DFT results

crystal, space group, case, functional, remark, result
the reaction AlH(EtCp)* → Al(EtCp)* + H* on Al/Ir-terminated IrAl(110), -, -, rev-vdW-DF2, this method puts whole depositions too far uphill, reaction energy (each species adsorbed separately) -0.51 eV
bare rutile TiO2(110), -, "ordered monolayer of the phosphonic acid C8H19O3P (R-PO(OH)2 → RPO3H* + H*, R = octyl, H* on a surface anion), 2.61 molecules per nm², 1 per cell", r2SCAN+rVV10 on rev-vdW-DF2 geometries, this kind of calculation missed its lab check; sensitive to the slab's thickness; such changes were mostly too negative, "change in work function on coating (the step in the vacuum level, with no band bending) -1.19 eV"
"Mo(110)-(2×1)-O (θ = 1/2, 3-fold hollow sites)", -, "O atom (bonded to C; O-C 1.14 Å; one of 3 alike) of intact adsorbed Mo(CO)6, coverage 0.89 per nm²", r2SCAN+rVV10, "at best metastable, as a reacted form is lower", height above the adsorbate-free surface's top heavy atom 2.8 Å
cubic Si, No. 227, "Si-site In impurity at the 90-degree Shockley partial dislocation, Burgers vector 1/6⟨112⟩, line along ⟨110⟩, glide plane (111), core structure: glide set, with the single-period reconstruction, one defect per 15.4 Å of line", r2SCAN meta-GGA, -, "distance from In to its nearest atom (at the core, charge -1) 2.54 Å; Löwdin charge of In (at the core, charge -1) -0.06 e; distance of its best site from the core's centre (charge -1) 3.5 Å; excess Voronoi volume of its best site in the clean core (charge -1) 6.3 %"
tetragonal CuAl2, No. 140, "hydrogen interstitial (H_i), most stable site, H next to 2 Al", r2SCAN meta-GGA, "rough, from a coarse k-mesh", relaxation volume 5.9 Å³
rutile TiO2 supercell of 8 formula units containing 1 oxygen vacancy and 2 N substituting for O, -, "lowest arrangement found, stress-free, space group Imm2, the ideal rutile cell's axes a ≤ b, single domain at 0 K and fixed strain", DFT (PBEsol), the same calculation in r2SCAN+rVV10 missed its lab check; undoped rutile TiO2 comes out much too soft, mean static permittivity 78.0; static permittivity along a 64.5; static permittivity along b 64.5; static permittivity along c 105
alpha-quartz SiO2, No. 154, "complex of carbon substituting for oxygen and gallium substituting for silicon (C_O–Ga_Si), charge -1, C1 symmetry, atom: the defect's C, with 1 Si and 1 Ga as neighbours", r2SCAN meta-GGA, -, "on-site force constant (stiffest axis, with all other atoms held) 40.3 eV/Å²; on-site force constant (middle axis, with all other atoms held) 8.67 eV/Å²; on-site force constant (softest axis, with all other atoms held) 3.41 eV/Å²"
gas-phase dissociative electron attachment e⁻ + MoCl(OMe) → Mo(OMe) + Cl⁻, -, -, PBE0-D3(BJ)//ωB97X-D3(BJ), not checked against measurements, thermochemical threshold energy at 0 K 0.76 eV
amorphous In-Zn-O with In:Zn = 5:1, -, "O atom (bonded to 4 In at 2.09 to 2.36 Å), defect-free, quenched sample 1", HSE06 on r2SCAN geometries, such values missed their lab check; a learned potential made the glass, quadrupole coupling C_Q of ¹⁷O 2.23 MHz
4H-SiC, No. 186, "complex of magnesium substituting for silicon and a hydrogen interstitial (Mg_Si–H_i), 4H polytype, charge +1, spin 1, on the quasi-cubic site of Si, about Cs symmetry, nucleus: C with 3 Si at 1.85 to 1.86 Å and 1 Mg at 2.16 Å, 3.39 Å from the atom with the most spin", PBEsol on HSE06 geometries, -, isotropic ¹³C hyperfine coupling a 10.5 MHz; axial ¹³C hyperfine coupling b (A∥ = a + 2b) 11.1 MHz; net spin on the atom (in its Voronoi cell) 0.252 electrons
Cu atom inserted into amorphous Al2SiO5, -, "charge 0, mean over cells", r2SCAN meta-GGA, a learned potential made the glass; charge or spin leaves the guest in some cells, Bader charge of Cu (at the transition state of migration) 0.56 e; net spin moment (at the transition state of migration) 1 μB; distance from Cu to its nearest atom (at the transition state of migration) 1.92 Å; strain energy of the glass (at the transition state of migration) 0.66 eV
gaseous B(iPr)Cl2, -, -, PBE0-D3(BJ), -, dipole moment 1.52 D; HOMO energy -8.62 eV; calculated HOMO-LUMO gap 7.35 eV; zero-point energy 263.8 kJ/mol; standard entropy at 298 K 372 J/(mol K); harmonic wavenumber of the strongest infrared band 916 cm-1
gas-phase ion-pair formation e⁻ + MgEt(NH2) → MgEt⁺ + NH2⁻ + e⁻, -, -, r2SCAN-D4//ωB97X-D3(BJ), not checked against measurements, thermochemical threshold energy at 0 K 9.33 eV
gaseous RuFCl2⁺, -, "triplet, cation of: dichlorofluororuthenium", PBE0-D3(BJ)//ωB97X-D3(BJ), "the singlet is spin-contaminated, so the true gap is probably about twice this; a ground state's spin is unsure", electronic energy of the singlet relative to the triplet 0.33 eV
rutile GeO2, P42/mnm, "N on O's site, in its lowest form at each charge", r2SCAN meta-GGA, not checked against measurements, transition level above valence band (0/-1) 1.40 eV; pressure coefficient of the transition level's height above the valence band (0/-1) 6 meV/GPa; pressure coefficient of the transition level's depth below the conduction band (0/-1) 46 meV/GPa
bare (110) face of RuAl, -, "surface Al atom (bonded to 6 Ru and 2 Al, and to F of the adsorbate; 0.1 Å above the adsorbate-free surface's top heavy atom; one of 2 alike) beside intact adsorbed WF6, coverage 1.00 per nm²", r2SCAN ΔSCF on r2SCAN+rVV10 geometries, "its lab check passed, but had no case like this; partly dissociated, with a bond stretched by over 18%; its calibration, in a metal, may not carry over; at best metastable, as a reacted form is lower", "core-level Al 2p3/2 binding energy (from the Fermi level, calibrated to one measured line) 72.42 eV"